Simulation summary

## ZrRhGa (P-62m)
r2SCAN meta-GGA results
ε_d of occupied Rh states: -2.97 eV